DFT results

PbClI [Pnma] by GLLB-SC (remark: doubtful) -> electron effective mass 0.43 electron masses